Q: What does DFT-HSE06 give for the H–La complex (H_i–La_Zr) in zircon-type ZrSiO4 (charge +2, spin 1, about C1 symmetry, nucleus: O with 1 Si at 1.60 Å, 1 Zr at 2.17 Å and 1 La at 2.41 Å, 2.33 Å from the atom with the most spin) (remark: the defect's images may have set the spin's place)?
A: The ¹⁷O principal hyperfine coupling constant (smallest in magnitude) is 9.96 MHz, the intermediate-magnitude principal value of the ¹⁷O hyperfine tensor is 10.2 MHz, the ¹⁷O HFC principal value A_ii (greatest in magnitude) is -37.8 MHz and the A_iso^core(¹⁷O) is 13.5 MHz.

Task: estimate the DFT-HSE06 result for the K–C complex (K_i–C_O) in alpha-quartz SiO2 (charge 0, spin 1/2, about C1 symmetry, nucleus: O with 2 Si at 1.61 to 1.62 Å, 2.79 Å from the atom with the most spin).
Answer: ¹⁷O principal hyperfine coupling constant (smallest in magnitude) -5.96 MHz, intermediate-magnitude principal value of the ¹⁷O hyperfine tensor -5.99 MHz, ¹⁷O HFC principal value A_ii (greatest in magnitude) -17.8 MHz and A_iso^core(¹⁷O) 2.91 MHz

Task: estimate the DFT-HSE06 result for the Ta–La complex (Ta_Hf–La_Zr) in ordered Hf0.5Zr0.5O2 [#7] (polar orthorhombic phase, Hf and Zr in alternate (001) planes, charge -1, spin 1/2, about C1 symmetry, nucleus: O with 1 Ta at 2.05 Å, 1 Zr at 2.15 Å and 1 Hf at 2.17 Å, 2.05 Å from the atom with the most spin).
Answer: ¹⁷O principal hyperfine coupling constant (smallest in magnitude) -3.51 MHz, intermediate-magnitude principal value of the ¹⁷O hyperfine tensor 7.16 MHz, ¹⁷O HFC principal value A_ii (greatest in magnitude) 8.13 MHz and A_iso^core(¹⁷O) 0.94 MHz

Q: What does DFT-HSE06 give for Ni on Al's site in α-Al2O3 [R-3c] (charge -2, spin 1/2, about C1 symmetry, nucleus: O with 3 Al at 1.77 to 1.87 Å, 2.37 Å from the atom with the most spin)?
A: The ¹⁷O principal hyperfine coupling constant (smallest in magnitude) is 1.01 MHz, the intermediate-magnitude principal value of the ¹⁷O hyperfine tensor is 1.19 MHz, the ¹⁷O HFC principal value A_ii (greatest in magnitude) is -2.75 MHz and the A_iso^core(¹⁷O) is 0.45 MHz.